Calculated properties

Within DFT-LDA, a sheet of alpha-SnO (P4/nmm) (3 layers) is found to have an ionization potential (IP) of 4.61 eV. When SnO (P4/nmm) is measured, the ionisation energy is 4.65 eV (film, p-type, measured in air, photoelectron spectroscopy in air). A (111) thin film of rhodium (ca. 11 Å thick, outermost rhodium exchanged for platinum) was studied in DFT-LDA, where its electron work function equals 5.96 eV. Within DFT (PBEsol), Va(Ga)^× (site 2 of 2) in InGa2Al3N6 (P3m1) (36-atom supercell, elemental reference states) is found to have an E_form of 7.29 eV. Within PET-OMat-S+D3(BJ) (machine-learned potential), Va(Al)^× in ordered Ga0.5Al0.5P (R3m) (28-atom supercell, elemental reference states) is found to have an E_form of 2.96 eV.